WTiCo8Al2 [P3m1] by EAM (force field) -> isotropic shear modulus μ (Hill approximation) 54.14 GPa, Hill Young's modulus EH 145.3 GPa, C11 245.0 GPa, C12 117.1 GPa, C13 104.8 GPa, C33 235.2 GPa
FeCo9Pd2 [P3m1] by EAM (force field) -> isotropic shear modulus μ (Hill approximation) 55.33 GPa, Hill Young's modulus EH 150.0 GPa, C11 247.4 GPa, C12 154.4 GPa, C13 115.8 GPa, C33 292.4 GPa
MgS6Sc2Si [R-3, No. 148] by SevenNet-0 (machine-learned potential) -> isotropic shear modulus μ (Hill approximation) 27.27 GPa, Hill Young's modulus EH 70.94 GPa, C11 90.61 GPa, C12 38.90 GPa, C13 39.83 GPa, C33 119.3 GPa
C5H9NSe3S [P1, No. 1] by rVV10 -> isotropic shear modulus μ (Hill approximation) 5.16 GPa, Hill Young's modulus EH 13.57 GPa, Poisson's ratio (Voigt–Reuss–Hill average) 0.315
Ca3LuNP2 [Immm, No. 71] by r²SCAN -> isotropic shear modulus μ (Hill approximation) 54.17 GPa, Hill Young's modulus EH 131.0 GPa, Poisson's ratio (Voigt–Reuss–Hill average) 0.209, vL (polycrystal) 6.024 km s⁻¹, vt (polycrystal) 3.653 km s⁻¹
Cl6HgRbTl [P312, No. 149] by r²SCAN -> isotropic shear modulus μ (Hill approximation) 4.18 GPa, Hill Young's modulus EH 11.48 GPa, C11 30.77 GPa, C12 19.96 GPa, C13 11.59 GPa
SiP4Se7 [P-3m1] by rVV10 -> isotropic shear modulus μ (Hill approximation) 26.86 GPa, Hill Young's modulus EH 67.45 GPa, C11 107.9 GPa, C12 37.54 GPa, C13 25.83 GPa, C33 51.57 GPa
TaW4V4 [I4/mmm] by SevenNet-0 (machine-learned potential) -> isotropic shear modulus μ (Hill approximation) 29.38 GPa, Hill Young's modulus EH 84.71 GPa, C11 276.8 GPa, C12 216.2 GPa, C13 220.2 GPa, C33 323.7 GPa
CdO3Si [R-3c, No. 167], at the lattice parameters of ZnSiO3 by PBEsol -> isotropic shear modulus μ (Hill approximation) 83.30 GPa, Hill Young's modulus EH 232.1 GPa, Poisson's ratio (Voigt–Reuss–Hill average) 0.393, vL (polycrystal) 7.977 km s⁻¹, vt (polycrystal) 3.350 km s⁻¹, Debye temperature from elastic constants 554.1 K
ordered Cd0.25Zn0.75Se [I-42m, No. 121] by PET-OMat-S (machine-learned potential) -> isotropic shear modulus μ (Hill approximation) 24.24 GPa, Hill Young's modulus EH 63.03 GPa, C11 73.13 GPa, C12 42.69 GPa, C13 42.09 GPa, C33 72.36 GPa
Ga3Al3N5P [Pmm2] by SevenNet-0 (machine-learned potential) -> isotropic shear modulus μ (Hill approximation) 68.16 GPa, Hill Young's modulus EH 178.1 GPa, Poisson's ratio (Voigt–Reuss–Hill average) 0.307, theoretical Vickers hardness (Hv, empirical model) 10.29 GPa, vL (polycrystal) 7.536 km s⁻¹, vt (polycrystal) 3.979 km s⁻¹
Sc4ZrLi5 [P4/mmm] by PET-OMAD-S (machine-learned potential) -> isotropic shear modulus μ (Hill approximation) 15.57 GPa, Hill Young's modulus EH 41.25 GPa, C11 46.86 GPa, C12 35.31 GPa, C13 35.18 GPa, C33 48.10 GPa
Al3GaIn3Sb7 [R3m, No. 160] by PET-OMAD-S+D3(BJ) (machine-learned potential) -> isotropic shear modulus μ (Hill approximation) 23.91 GPa, Hill Young's modulus EH 62.00 GPa, C11 87.37 GPa, C12 33.77 GPa, C13 29.95 GPa, C33 94.78 GPa
AlNi5Re [P4/mmm, No. 123], at the lattice parameters of MnNi5Al by PET-OMat-S (machine-learned potential) -> isotropic shear modulus μ (Hill approximation) 68.47 GPa, Hill Young's modulus EH 184.1 GPa, C11 263.4 GPa, C12 205.8 GPa, C13 164.8 GPa, C33 211.0 GPa
CdBe3S3Se [Pmm2] by PET-OMAD-S (machine-learned potential) -> isotropic shear modulus μ (Hill approximation) 41.28 GPa, Hill Young's modulus EH 105.4 GPa, Poisson's ratio (Voigt–Reuss–Hill average) 0.277, vL (polycrystal) 5.922 km s⁻¹, vt (polycrystal) 3.289 km s⁻¹, Debye temperature from elastic constants 423.2 K
Ba3FGaO4 [I4/mcm, No. 140] by SevenNet-l3i5 (machine-learned potential) -> isotropic shear modulus μ (Hill approximation) 34.86 GPa, Hill Young's modulus EH 90.38 GPa, C11 103.3 GPa, C12 57.76 GPa, C13 52.20 GPa, C33 138.2 GPa
Cd3Mg4SSe6 [Cm, No. 8] by PET-MAD-S 1.6 (machine-learned potential) -> isotropic shear modulus μ (Hill approximation) 17.18 GPa, Hill Young's modulus EH 46.17 GPa, Poisson's ratio (Voigt–Reuss–Hill average) 0.344, vL (polycrystal) 4.163 km s⁻¹, vt (polycrystal) 2.032 km s⁻¹, Debye temperature from elastic constants 227.1 K
AuFePd3 [Cmcm, No. 63] by MACE-MPA-0 (machine-learned potential) -> isotropic shear modulus μ (Hill approximation) 56.57 GPa, Hill Young's modulus EH 151.8 GPa, Poisson's ratio (Voigt–Reuss–Hill average) 0.342, vL (polycrystal) 4.368 km s⁻¹, vt (polycrystal) 2.140 km s⁻¹, Debye temperature from elastic constants 287.7 K
LaScWO6 [P312] by PET-OMat-S (machine-learned potential) -> isotropic shear modulus μ (Hill approximation) 51.31 GPa, Hill Young's modulus EH 135.7 GPa, C11 235.9 GPa, C12 118.8 GPa, C13 84.96 GPa, C33 147.7 GPa
LaBaO2Br [I4mm], on the lattice of LaPbO2Br by r²SCAN -> isotropic shear modulus μ (Hill approximation) 23.07 GPa, Hill Young's modulus EH 60.44 GPa, C11 113.8 GPa, C12 47.73 GPa, C13 30.67 GPa
S5TeW2Zr [Cm, No. 8] by PET-MAD-S 1.6+D3(BJ) (machine-learned potential) -> isotropic shear modulus μ (Hill approximation) 22.27 GPa, Hill Young's modulus EH 56.38 GPa, Poisson's ratio (Voigt–Reuss–Hill average) 0.266
RhSbS [Pmn21], on the lattice of RhAsS by PET-MAD-S 1.6 (machine-learned potential) -> isotropic shear modulus μ (Hill approximation) 73.75 GPa, Hill Young's modulus EH 199.6 GPa, Poisson's ratio (Voigt–Reuss–Hill average) 0.353, vL (polycrystal) 6.209 km s⁻¹, vt (polycrystal) 2.956 km s⁻¹, Debye temperature from elastic constants 386.2 K
Pd8Tl [I4/mmm, No. 139] by MACE-MPA-0 (machine-learned potential) -> isotropic shear modulus μ (Hill approximation) 40.31 GPa, Hill Young's modulus EH 110.0 GPa, C11 206.6 GPa, C12 82.55 GPa, C13 119.7 GPa, C33 163.8 GPa
AlCu2InO4 [R-3m, No. 166], at the lattice parameters of Cu2InGaO4 by PBEsol -> isotropic shear modulus μ (Hill approximation) 46.82 GPa, Hill Young's modulus EH 125.2 GPa, C11 167.9 GPa, C12 73.34 GPa, C13 92.25 GPa
Be3HgTe4 [P-43m] by GFN1-xTB (tight binding) -> isotropic shear modulus μ (Hill approximation) 43.90 GPa, Hill Young's modulus EH 110.6 GPa, C11 117.6 GPa, C12 56.18 GPa, C44 55.77 GPa, Poisson's ratio (Voigt–Reuss–Hill average) 0.260
TaTi3C4 [Pm-3m] by PET-MAD-S 1.6 (machine-learned potential) -> isotropic shear modulus μ (Hill approximation) 176.4 GPa, Hill Young's modulus EH 427.4 GPa, C11 539.5 GPa, C12 100.1 GPa, C44 152.3 GPa, Poisson's ratio (Voigt–Reuss–Hill average) 0.211
Sr2BiNbO6 [C2/m] by SevenNet-0 (machine-learned potential) -> isotropic shear modulus μ (Hill approximation) 45.77 GPa, Hill Young's modulus EH 122.5 GPa, Poisson's ratio (Voigt–Reuss–Hill average) 0.339, vL (polycrystal) 5.480 km s⁻¹, vt (polycrystal) 2.708 km s⁻¹, Debye temperature from elastic constants 365.0 K
Rh2ScTi [P4/mmm, No. 123] by PET-OMat-S (machine-learned potential) -> isotropic shear modulus μ (Hill approximation) 56.79 GPa, Hill Young's modulus EH 151.1 GPa, C11 246.5 GPa, C12 99.29 GPa, C13 108.8 GPa, C33 210.2 GPa
Ag2Cs3KP2 [Pm, No. 6] by PET-MAD-S 1.6+D3(BJ) (machine-learned potential) -> isotropic shear modulus μ (Hill approximation) 11.11 GPa, Hill Young's modulus EH 28.59 GPa, Poisson's ratio (Voigt–Reuss–Hill average) 0.287, vL (polycrystal) 2.843 km s⁻¹, vt (polycrystal) 1.554 km s⁻¹, Debye temperature from elastic constants 162.0 K
MgO6Sc2Si [R-3, No. 148] by LDA -> isotropic shear modulus μ (Hill approximation) 95.89 GPa, Hill Young's modulus EH 240.1 GPa, C11 359.0 GPa, C12 142.9 GPa, C13 57.98 GPa
CdZr2Mo [P4/mmm] by PET-OMat-S (machine-learned potential) -> isotropic shear modulus μ (Hill approximation) 27.90 GPa, Hill Young's modulus EH 76.46 GPa, C11 178.3 GPa, C12 79.93 GPa, C13 74.21 GPa, C33 105.7 GPa
He [P63/mmc], at 1.5 GPa by r2SCAN+D3(BJ) -> isotropic shear modulus μ (Hill approximation) 3.48 GPa, Hill Young's modulus EH 8.88 GPa, C11 11.69 GPa, C12 5.12 GPa, C13 3.21 GPa